At the HSE06@PBE level, Ca₃SnHf₂O₉ in P4/mmm, no. 123 (1.5 GPa) shows a computed bandgap of 4.86 eV.

At the r²SCAN level, MgLa₂CrO₆ in R3̄, no. 148 (+1.6% equibiaxial strain in (0001), other strain components zero) shows a magnetic moment of 0.20 Bohr magnetons per atom.

At the PET-OMAD-S+D3(BJ) (machine-learned potential) level, Cs₂KYBr₆ in Fm3̄m, no. 225 shows a volume of 37.4 Å³ per atom.

In the lab, GaPO4 (trigonal, P3121) shows a formation enthalpy of -1413 kJ/mol, or -2.441 eV/atom. According to GGA-PBEsol, CrVO4-type GaPO₄ in Cmcm, no. 63 has an E_f of -2.18 eV/atom.